Computed values

We ran DFT-r2SCAN on a Ga atom (bonded to 4 O; 3.09 Å from the defect) at interstitial H (charge +1; as a hydroxyl; nearest metals Zn at 2.3 Å, Ga at 2.4 Å, Zn at 2.8 Å, In at 3.0 Å and Ga at 3.1 Å) in non-crystalline InGaZnO4 (remark: not checked against measurements; a learned potential made the glass; the structure isn't a minimum in HSE06; includes a lasting rearrangement of the glass; without the cell's charged background, about 0.2 eV higher per unit of positive charge; with the core hole its sign may differ) and found that its Ga 1s binding energy shift in the initial-state approximation, relative to the Ga mean in the pristine film is 0.02 eV and its Ga 1s binding energy shift in the initial-state approximation, relative to the same atom without the defect is 0.04 eV.